cubic LiCl(100) on hexagonal ZnO(101̄0) was studied in r2SCAN+rVV10, where its work of separation equals 0.700 J/m², its shortest distance across equals 1.91 Å and its interface dipole equals -0.253 eV.

Within r2SCAN+rVV10, P-6m2 NbN(10-10) on Pm-3m SrTiO3(100) (remark: this method failed a lab check: work of separation) is found to have a work of separation of 0.849 J/m².